1. sapphire (Al2O3), (Mg(Al)–Zr(Al)) defect complex, charge 0, atom: Zr with 6 O at 1.95 to 2.18 Å, part of the defect: r2SCAN ΔSCF (remark: such values missed their lab check, which had only other elements) Zr 3d core-level binding energy shift relative to substitutional Zr on the Al site in charge state +1 -0.53 eV, initial-state contribution to the Zr 3d core-level shift relative to substitutional Zr on the Al site in charge state +1 -0.54 eV, Zr 3d XPS shift due to final-state effects (referenced to zirconium substituting for aluminum in the +1 charge state) 0.01 eV
2. monoclinic ZrO2 (P2_1/c), (Al(Zr)–Al(Zr)) defect complex, charge 0, atom: Zr with 6 O at 2.00 to 2.26 Å, 3.6 Å from the defect: HSE06 ΔSCF on r2SCAN geometries (remark: such values missed their lab check, which had only other elements) Zr 3d core-level shift (CLS) referenced to the ideal bulk crystal 0.03 eV
3. amorphous ZrO2 on amorphous Al2O3, Zr atom (bonded to 1 H at 2.01 Å and 7 O at 2.08 to 2.48 Å; bonded to the added H; 4.9 Å into the amorphous ZrO2 from the interface) at interstitial H (charge -1; 5.2 Å into the amorphous ZrO2 from the interface) in a stack: HSE06 ΔSCF (remark: atoms' shifts narrowly missed their lab check; one small model of the interface; includes a wider rearrangement of the stack) Zr 3d BE shift vs. the same atom without the defect -0.34 eV